Simulation summary

Compound & Symmetry & System & Theory & Remark & Result \\
\hline
amorphous Ga-Zn oxide (Ga:Zn = 1:5) & - & O atom (neighbours Zn at 1.96 Å (which has 4 O), Zn at 1.97 Å (4 O), Zn at 1.99 Å (3 O), Zn at 2.02 Å (5 O); 2.98 Å from the defect) at interstitial H (charge -1; as H on metal; nearest metals Zn at 1.7 Å, Zn at 1.8 Å, Zn at 2.6 Å, Zn at 3.3 Å and Zn at 3.3 Å) & r2SCAN ΔSCF & not checked against measurements; a learned potential made the glass; usually not the lowest form at this charge; without the cell's charged background, about 0.2 eV higher per unit of positive charge & core-level O 1s binding-energy shift (relative to its element's mean in the defect-free film) -0.05 eV \\
low-cristobalite SiO$_2$ (101) facet terminated by single silanols at 4.9/nm² & - & O atom (in C2H6InO3; bonded to C, O and In) of the adsorbed product of the step O-InMe2* + O3 → O-InMe(OOOMe)* (earlier: InMe3 binds at O-H and loses Me as CH4), at a coverage of 0.61/nm² & PBEsol ΔSCF on r2SCAN+rVV10 geometries & not checked against measurements; the product may have lower forms & core-level O 1s binding-energy shift (relative to O bonded to O in gaseous O3) -2.23 eV \\
amorphous HfO2 on monolayer MoS2 & - & O atom (bonded to 2 Hf at 1.97 to 1.98 Å with an angle of 133°; 2.2 Å into the amorphous HfO2 from the interface) in a stack & PBEsol ΔSCF on HSE06+D3(BJ) geometries & atoms' shifts narrowly missed their lab check; one small model of the interface & core-level O 1s binding-energy shift (relative to the mean line inside the amorphous HfO2) -0.84 eV; initial-state part of the O 1s shift (relative to the mean line inside the amorphous HfO2) -0.69 eV; final-state (screening) part of the O 1s shift (relative to the mean line inside the amorphous HfO2) -0.15 eV \\
amorphous InGaZnO$_4$ cooled from the melt at 3 K/ps & - & O atom (neighbours Ga at 1.82 Å (which has 4 O), Ga at 1.89 Å (4 O), In at 2.24 Å (6 O); 1.53 Å from the defect) at an O vacancy (charge +2; the missing O was bonded to 2 Ga and 1 Zn; nearest metals Ga at 1.9 Å, Ga at 2.0 Å, Zn at 2.7 Å, Zn at 2.8 Å and Zn at 3.2 Å) & LAK ΔSCF on r2SCAN geometries & not checked against measurements; a learned potential made the glass; without the cell's charged background, about 0.2 eV higher per unit of positive charge & core-level O 1s binding-energy shift (relative to its element's mean in the defect-free film) 0.65 eV \\
bare RuAl(110) & - & O atom (in Cl3MoO; bonded to Mo, and to Al of the surface) of reacted MoOCl4 (split into Cl3MoO (on Al and Ru) and Cl (on Al and Ru)), coverage 1.00 per nm² & r2SCAN ΔSCF on r2SCAN+rVV10 geometries & not checked against measurements; other products may be lower & core-level O 1s binding-energy shift (relative to O bonded to Mo in gaseous MoOCl4, after adding the adsorbate-free surface's work function) -4.41 eV; initial-state part of the O 1s shift (relative to O bonded to Mo in gaseous MoOCl4, after adding the adsorbate-free surface's work function) -1.89 eV; final-state (screening) part of the O 1s shift (relative to O bonded to Mo in gaseous MoOCl4, after adding the adsorbate-free surface's work function) -2.52 eV \\
a-HfO$_2$-coated a-InGa$_3$Zn$_2$O$_8$ & - & O atom (bonded to 3 Hf at 2.02 to 2.29 Å; 2.1 Å from the defect's centre; 5.6 Å into the amorphous HfO2 from the interface) at an O vacancy (charge +2; 5.8 Å into the amorphous HfO2 from the interface) in a stack & HSE06 ΔSCF & atoms' shifts narrowly missed their lab check; one small model of the interface; includes this model's interface dipole & core-level O 1s binding-energy shift (relative to the mean line inside the amorphous InGa3Zn2O8 without the defect) -0.37 eV \\
Mo(110)/m-HfO$_2$(010)/Mo(110) stack with 5.6 extra O atoms per nm² & - & O atom (bonded to 4 Hf at 2.12 to 2.31 Å; 4.3 Å into the monoclinic HfO2(010) from the electrode's outer plane) in a stack & LAK ΔSCF on r2SCAN geometries & atoms' shifts narrowly missed their lab check; one small model of the interface; the shift's zero is unsure by a few tenths of an eV & core-level O 1s binding-energy shift (relative to the mean line 3 to 5.5 Å from the metal in the monoclinic HfO2(010)) 0.31 eV \\
wurtzite ZnO & P63mc & Cu on Zn's site next to F on O's site, charge 0, atom: O with 3 Zn at 1.93 to 1.94 Å and 1 Cu at 2.18 Å, 2.2 Å from the defect & HSE06 ΔSCF on r2SCAN geometries & such values missed their lab check & core-level O 1s binding-energy shift (relative to the perfect crystal) -0.70 eV \\
bare (111)-oriented copper surface & - & O atom (bonded to C, and to Cu of the surface) of intact adsorbed HCOOH, at a coverage of 1.14/nm² & RPBE ΔSCF on r2SCAN+rVV10 geometries & not checked against measurements & core-level O 1s binding-energy shift (relative to O bonded to C in gaseous HCOOH, after adding the adsorbate-free surface's work function) -2.04 eV \\
a-Ga-Zn-O (cation ratio Ga:Zn = 5:1) & - & O atom (neighbours Ga at 1.90 Å (which has 4 O), Ga at 1.90 Å (5 O), Ga at 2.12 Å (5 O), Zn at 2.14 Å (4 O); 3.09 Å from the defect) at an O vacancy (charge +2; the missing O was bonded to 3 Ga and 1 Zn; nearest metals Ga at 2.1 Å, Ga at 2.3 Å, Ga at 2.8 Å, Zn at 2.9 Å and Ga at 3.1 Å) & LAK ΔSCF on r2SCAN geometries & not checked against measurements; a learned potential made the glass; includes a lasting rearrangement of the glass; without the cell's charged background, about 0.2 eV higher per unit of positive charge & core-level O 1s binding-energy shift (relative to its element's mean in the defect-free film) 0.33 eV \\
amorphous phase of In-Ga-Zn-O with 1:3:6 cation stoichiometry & - & O atom (neighbours Ga at 1.93 Å (which has 4 O), Zn at 1.96 Å (3 O), Zn at 1.97 Å (4 O), In at 2.25 Å (6 O); 2.26 Å from the defect) at an O vacancy (charge 0; the missing O was bonded to 2 In, 1 Ga and 1 Zn; nearest metals Zn at 1.8 Å, In at 1.8 Å, Ga at 2.3 Å, In at 2.6 Å and Zn at 3.3 Å) & r2SCAN ΔSCF & not checked against measurements; a learned potential made the glass; it may ionize in a larger cell & core-level O 1s binding-energy shift (relative to its element's mean in the defect-free film) -0.12 eV \\
bare anatase TiO2(101) & - & O atom (in ClMoO2; bonded to Mo, and to Ti of the surface) of the adsorbed product of the step MoO2Cl2 → MoO2Cl* + Cl*, coverage 0.86 per nm² & PBEsol ΔSCF on r2SCAN+rVV10 geometries & not checked against measurements; the product may have lower forms & core-level O 1s binding-energy shift (relative to O bonded to Mo in gaseous MoO2Cl2) -1.92 eV \\
monoclinic HfO2(010) between TiN(001) electrodes & - & O atom (bonded to 1 Ti at 2.02 Å and 2 Hf at 2.02 to 2.09 Å; 2.7 Å from the defect's centre; 2.0 Å into the monoclinic HfO2(010) from the electrode's outer plane) at C on O's site (2.2 Å into the monoclinic HfO2(010) from the electrode's outer plane) in a stack & PBEsol ΔSCF on r2SCAN geometries & atoms' shifts narrowly missed their lab check; one small model of the interface; the stack has a lower, rebuilt form; includes a wider rearrangement of the stack; the shift's zero is unsure by a few tenths of an eV & core-level O 1s binding-energy shift (relative to the mean line 3 to 5.5 Å from the metal in the monoclinic HfO2(010) without the defect) -0.87 eV; initial-state part of the O 1s shift (relative to the mean line 3 to 5.5 Å from the metal in the monoclinic HfO2(010) without the defect) -0.43 eV; final-state (screening) part of the O 1s shift (relative to the mean line 3 to 5.5 Å from the metal in the monoclinic HfO2(010) without the defect) -0.44 eV \\
amorphous In-Ga-Zn oxide (In:Ga:Zn = 4:2:3) & - & O atom (neighbours Ga at 1.88 Å (which has 4 O), In at 2.05 Å (5 O), In at 2.06 Å (5 O); 2.43 Å from the defect) at an O vacancy (charge 0; the missing O was bonded to 3 In and 1 Zn; nearest metals Zn at 1.8 Å, In at 2.1 Å, In at 2.6 Å, In at 2.7 Å and Ga at 3.1 Å) & LAK ΔSCF on r2SCAN geometries & not checked against measurements; a learned potential made the glass & core-level O 1s binding-energy shift (relative to its element's mean in the defect-free film) -0.06 eV \\
amorphous phase of In-Ga-Zn-O with 1:3:2 cation stoichiometry & - & O atom (neighbours Ga at 1.93 Å (which has 5 O), Ga at 1.94 Å (5 O), Zn at 2.04 Å (5 O), In at 2.16 Å (5 O)), defect-free, melt-quenched sample 7 & LAK ΔSCF on r2SCAN geometries & not checked against measurements; a learned potential made the glass & core-level O 1s binding-energy shift (relative to its element's mean in the defect-free film) 0.21 eV \\
amorphous Ga-Zn oxide (Ga:Zn = 1:2) & - & O atom (neighbours Ga at 1.82 Å (which has 4 O), Zn at 2.00 Å (4 O), Zn at 2.09 Å (5 O), Ga at 2.14 Å (5 O); 3.15 Å from the defect) at an O vacancy holding two H (charge 0; as two H on metals; the missing O was bonded to 2 Ga and 1 Zn; nearest metals Ga at 1.8 Å, Zn at 2.0 Å, Zn at 2.5 Å, Zn at 2.6 Å and Zn at 3.5 Å) & r2SCAN ΔSCF & not checked against measurements; a learned potential made the glass; includes a lasting rearrangement of the glass & core-level O 1s binding-energy shift (relative to its element's mean in the defect-free film) 0.08 eV \\
amorphous phase of In-Ga-Zn-O with 1:1:2 cation stoichiometry & - & O atom (neighbours Ga at 1.88 Å (which has 4 O), Zn at 1.96 Å (3 O), Zn at 2.06 Å (4 O), Zn at 2.17 Å (4 O); 2.98 Å from the defect) at an O vacancy holding one H (charge -1; as H on metal; the missing O was bonded to 1 In, 1 Ga and 2 Zn; nearest metals Zn at 2.0 Å, Ga at 2.0 Å, In at 2.1 Å, Zn at 2.3 Å and Zn at 3.4 Å) & r2SCAN ΔSCF & not checked against measurements; a learned potential made the glass; it may ionize in a larger cell; metals trap two of the electrons, and in HSE06 such forms are almost never as stable as charge +1; without the cell's charged background, about 0.2 eV higher per unit of positive charge & core-level O 1s binding-energy shift (relative to its element's mean in the defect-free film) 0.68 eV \\
ordered Hf$_{0.5}$Zr$_{0.5}$O$_2$ & Pc, No. 7 & Zn substituting for Hf, polar orthorhombic phase, Hf and Zr in alternate (001) planes, charge -2, atom: O with 2 Zr at 2.07 to 2.20 Å, 1 Hf at 2.13 Å and 1 Zn at 2.42 Å, 2.4 Å from the defect & HSE06 ΔSCF on r2SCAN geometries & such values missed their lab check & core-level O 1s binding-energy shift (relative to the same site in the perfect crystal) -0.91 eV; core-level O 1s binding-energy shift (relative to the mean over O's sites in the perfect crystal) -0.66 eV \\
SiO$_2$/Si(001) stack (structure 4) & - & O atom (bonded to 1 Si at 1.53 Å; 0.0 Å from the defect's centre; 7.5 Å into the amorphous SiO2 from the interface) at an O dangling bond (backed by one Si) (charge -1; 7.5 Å into the amorphous SiO2 from the interface) in a stack & PBEsol ΔSCF on HSE06 geometries & atoms' shifts narrowly missed their lab check; one small model of the interface & core-level O 1s binding-energy shift (relative to the mean line inside the amorphous SiO2 without the defect) -5.21 eV; initial-state part of the O 1s shift (relative to the mean line inside the amorphous SiO2 without the defect) -4.68 eV; final-state (screening) part of the O 1s shift (relative to the mean line inside the amorphous SiO2 without the defect) -0.53 eV \\
sapphire (Al$_2$O$_3$) & - & Ir in an interstitial position, charge -1, atom: O with 3 Al at 1.82 to 2.01 Å, 1 Ir at 1.99 Å and 2 O at 2.17 to 2.32 Å, part of the defect & PBEsol ΔSCF on r2SCAN geometries & such values missed their lab check & core-level O 1s binding-energy shift (relative to the perfect crystal) -1.44 eV \\
Al$_2$O$_3$-on-GaN heterostructure with (0001) substrate orientation & - & O atom (bonded to 3 Al at 1.84 to 1.90 Å; 4.2 Å from the defect's centre; 5.3 Å into the amorphous Al2O3 from the interface at the N face (000-1) of GaN) at an O vacancy (charge +2; 4.8 Å into the amorphous Al2O3 from the interface at the Ga face (0001) of GaN) in a stack & r2SCAN ΔSCF on HSE06 geometries & atoms' shifts narrowly missed their lab check; one small model of the interface; the glass has partly ordered; includes a wider rearrangement of the stack & core-level O 1s binding-energy shift (relative to the mean line inside the amorphous Al2O3 without the defect) 0.22 eV \\
amorphous phase of In-Ga-Zn-O with 1:1:4 cation stoichiometry & - & O atom (neighbours Zn at 1.90 Å (which has 3 O), Ga at 1.93 Å (5 O), In at 2.16 Å (4 O); 2.15 Å from the defect) at an O vacancy (charge +2; the missing O was bonded to 1 In and 3 Zn; nearest metals In at 1.6 Å, Zn at 2.5 Å, Zn at 2.5 Å, Zn at 2.7 Å and Ga at 3.0 Å) & r2SCAN ΔSCF & not checked against measurements; a learned potential made the glass; without the cell's charged background, about 0.2 eV higher per unit of positive charge & core-level O 1s binding-energy shift (relative to its element's mean in the defect-free film) 0.33 eV \\
a-In-Zn-O (cation ratio In:Zn = 1:3) & - & hydroxyl's O at interstitial H (charge +1) & r2SCAN ΔSCF & a learned potential made the glass; without the cell's charged background, about 0.2 eV higher per unit of positive charge; some sites include a lasting rearrangement of the glass & core-level O 1s binding-energy shift (relative to its element's mean in the defect-free film, mean over 15 sites) 1.42 eV; core-level O 1s binding-energy shift (relative to its element's mean in the defect-free film, lowest of 15 sites) 0.79 eV; core-level O 1s binding-energy shift (relative to its element's mean in the defect-free film, highest of 15 sites) 2.08 eV; core-level O 1s binding-energy shift (relative to its element's mean in the defect-free film, mean over the 3 sites where it's bonded to 1 In and 2 Zn) 1.58 eV; core-level O 1s binding-energy shift (relative to its element's mean in the defect-free film, mean over the 9 sites where it's bonded to 3 Zn) 1.51 eV \\
amorphous phase of In-Ga-Zn-O with 5:1:6 cation stoichiometry & - & O atom (neighbours Zn at 2.00 Å (which has 3 O), In at 2.09 Å (5 O), Zn at 2.17 Å (5 O), Zn at 2.19 Å (4 O); 2.9 Å from the defect) at an O vacancy (charge 0; the missing O was bonded to 2 In and 2 Zn; nearest metals In at 1.6 Å, Zn at 1.8 Å, Zn at 2.1 Å, In at 2.3 Å and Ga at 3.7 Å) & LAK ΔSCF on r2SCAN geometries & not checked against measurements; a learned potential made the glass & core-level O 1s binding-energy shift (relative to its element's mean in the defect-free film) -0.34 eV \\
amorphous phase of In-Ga-Zn-O with 2:1:2 cation stoichiometry & - & O atom (neighbours Zn at 1.97 Å (which has 4 O), Zn at 2.04 Å (5 O), In at 2.11 Å (5 O), In at 2.18 Å (6 O)), defect-free, melt-quenched sample 4 & HSE06 ΔSCF on r2SCAN geometries & not checked against measurements; a learned potential made the glass & core-level O 1s binding-energy shift (relative to its element's mean in the defect-free film) 0.14 eV \\
Al2O3 on cation-terminated In0.5Ga0.5As(001) & - & O atom (bonded to 3 Al at 1.80 to 1.96 Å; 2.7 Å from the defect's centre; 2.6 Å into the amorphous Al2O3 from the interface) at an O vacancy (charge +2; 3.3 Å into the amorphous Al2O3 from the interface) in a stack & r2SCAN ΔSCF on HSE06 geometries & atoms' shifts narrowly missed their lab check; one small model of the interface; the alloy is an ordered stand-in & core-level O 1s binding-energy shift (relative to the mean line inside the amorphous Al2O3 without the defect) 0.18 eV \\
amorphous Al$_2$O$_3$ on single-layer MoS$_2$ & - & O atom (bonded to 4 Al at 1.90 to 1.96 Å; 6.5 Å into the amorphous Al2O3 from the interface) in a stack & PBEsol ΔSCF on HSE06+D3(BJ) geometries & atoms' shifts narrowly missed their lab check; one small model of the interface & core-level O 1s binding-energy shift (relative to the mean line inside the amorphous Al2O3) 0.51 eV; initial-state part of the O 1s shift (relative to the mean line inside the amorphous Al2O3) 0.57 eV; final-state (screening) part of the O 1s shift (relative to the mean line inside the amorphous Al2O3) -0.06 eV \\
amorphous HfO2 on amorphous SiO2 (model 2) & - & O atom (bonded to 2 Si at 1.58 to 1.60 Å with an angle of 164°; 5.9 Å into the amorphous SiO2 from the interface) in a stack & PBEsol ΔSCF on HSE06 geometries & atoms' shifts narrowly missed their lab check; one small model of the interface; includes this model's interface dipole & core-level O 1s binding-energy shift (relative to the mean line inside the amorphous HfO2) 1.88 eV; initial-state part of the O 1s shift (relative to the mean line inside the amorphous HfO2) 0.12 eV; final-state (screening) part of the O 1s shift (relative to the mean line inside the amorphous HfO2) 1.76 eV \\
o-phase Hf$_{0.5}$Zr$_{0.5}$O$_2$(100) on an amorphous SiO$_2$ layer & - & O atom (bonded to 2 Hf at 2.10 to 2.33 Å and 2 Zr at 2.11 to 2.23 Å; 2.1 Å from the defect's centre; 3.0 Å into the orthorhombic Hf0.5Zr0.5O2 from the interface) at interstitial H (charge -1; 3.4 Å into the orthorhombic Hf0.5Zr0.5O2 from the interface) in a stack & HSE06 ΔSCF & atoms' shifts narrowly missed their lab check; one small model of the interface; the alloy is an ordered stand-in & core-level O 1s binding-energy shift (relative to the same atom without the defect) -0.25 eV \\
amorphous La2O3 on amorphous HfO2 & - & mean line of the regular O atoms inside the amorphous HfO2 in a stack & r2SCAN ΔSCF on HSE06 geometries & one small model of the interface; includes this model's interface dipole & core-level O 1s binding-energy shift (relative to the mean line inside the amorphous La2O3) 1.41 eV \\
clean C54-TiSi$_2$(001) slab & - & O atom (bonded to H and C, and to Ti of the surface) of intact adsorbed acetic acid, at a coverage of 0.64/nm² & r2SCAN ΔSCF on r2SCAN+rVV10 geometries & not checked against measurements; the thin slab distorts; the surface is metastable, as it has a lower form & core-level O 1s binding-energy shift (relative to O bonded to H and C in gaseous AcOH, after adding the adsorbate-free surface's work function) -2.47 eV; initial-state part of the O 1s shift (relative to O bonded to H and C in gaseous AcOH, after adding the adsorbate-free surface's work function) 0.56 eV; final-state (screening) part of the O 1s shift (relative to O bonded to H and C in gaseous AcOH, after adding the adsorbate-free surface's work function) -3.03 eV \\
amorphous phase of In-Ga-Zn-O with 2:1:1 cation stoichiometry & - & O atom (of a hydroxyl; neighbours Zn at 2.01 Å (which has 4 O), In at 2.22 Å (6 O), In at 2.37 Å (7 O); H at 0.967 Å; 0.97 Å from the defect) at interstitial H (charge +1; as a hydroxyl; nearest metals Zn at 2.3 Å, In at 2.6 Å, In at 2.7 Å, In at 2.9 Å and In at 2.9 Å) & LAK ΔSCF on r2SCAN geometries & a learned potential made the glass; without the cell's charged background, about 0.2 eV higher per unit of positive charge & core-level O 1s binding-energy shift (relative to its element's mean in the defect-free film) 1.93 eV \\